Crystal	Space group	Method	Result
TiNb4S8	P63/mmc	DFT (r2SCAN)	density ρ 4.71 g/cm^3; decomposition energy ΔE_d (compound minus competing phases) -20 meV atom⁻¹; cohesive energy 5.58 eV per atom; Fermi-level density of states 0.22 per eV per atom
Lu2NiAg	Fm-3m	DFT (r2SCAN)	density ρ 10.73 g/cm^3; decomposition energy ΔE_d (compound minus competing phases) 68 meV atom⁻¹; cohesive energy 4.34 eV per atom; Fermi-level density of states 0.65 per eV per atom
Sc5AsS4	Immm	DFT (r2SCAN)	density ρ 3.89 g/cm^3; decomposition energy ΔE_d (compound minus competing phases) 13 meV atom⁻¹; cohesive energy 5.49 eV per atom; Fermi-level density of states 0.48 per eV per atom
LiCrTiO4	Imma	r²SCAN+U	density ρ 3.94 g/cm^3; decomposition energy ΔE_d (compound minus competing phases) -5 meV atom⁻¹
CsAs2Te4	P1	DFT (r2SCAN)	density ρ 4.70 g/cm^3; decomposition energy ΔE_d (compound minus competing phases) 43 meV atom⁻¹; cohesive energy 2.51 eV per atom
VNi7Si16	Fm-3m	DFT (r2SCAN)	density ρ 4.76 g/cm^3; decomposition energy ΔE_d (compound minus competing phases) 78 meV atom⁻¹; cohesive energy 4.95 eV per atom; Fermi-level density of states 0.21 per eV per atom
Pr2Zn	I4/mmm	DFT (r2SCAN)	density ρ 6.58 g/cm^3; decomposition energy ΔE_d (compound minus competing phases) -4 meV atom⁻¹; Fermi-level density of states 0.65 per eV per atom
Zr8O3N	C2/m	DFT (r2SCAN)	density ρ 6.77 g/cm^3; decomposition energy ΔE_d (compound minus competing phases) 56 meV atom⁻¹; cohesive energy 6.68 eV per atom; Fermi-level density of states 0.27 per eV per atom
α-MnMoO4-type CrVO4	-	r²SCAN+U+rVV10	density ρ 3.96 g/cm^3; decomposition energy ΔE_d (compound minus competing phases) 15 meV atom⁻¹
CaBeO2	P3121	DFT (r2SCAN)	density ρ 3.21 g/cm^3; decomposition energy ΔE_d (compound minus competing phases) 33 meV atom⁻¹; cohesive energy 5.96 eV per atom
Sr16RuSi7O32	P1	r²SCAN0	density ρ 4.70 g/cm^3; decomposition energy ΔE_d (compound minus competing phases) 34 meV atom⁻¹
Ti6ZnGa	Pmm2	DFT (r2SCAN)	density ρ 5.31 g/cm^3; decomposition energy ΔE_d (compound minus competing phases) 109 meV atom⁻¹; cohesive energy 4.18 eV per atom; Fermi-level density of states 0.78 per eV per atom
Dy4Pd3AgBi4	P-43m	DFT (r2SCAN)	density ρ 10.51 g/cm^3; decomposition energy ΔE_d (compound minus competing phases) 83 meV atom⁻¹; Fermi-level density of states 0.29 per eV per atom
CaAgPO4	Cmcm	DFT (r2SCAN)	density ρ 4.49 g/cm^3; decomposition energy ΔE_d (compound minus competing phases) 21 meV atom⁻¹; cohesive energy 5.20 eV per atom
Ba3Ir2Zn7	I4/mmm	DFT (r2SCAN)	density ρ 6.59 g/cm^3; decomposition energy ΔE_d (compound minus competing phases) 47 meV atom⁻¹; cohesive energy 2.87 eV per atom; Fermi-level density of states 0.34 per eV per atom
TbAg8Al4	I4/mmm	DFT (r2SCAN)	density ρ 7.91 g/cm^3; decomposition energy ΔE_d (compound minus competing phases) 136 meV atom⁻¹; Fermi-level density of states 0.44 per eV per atom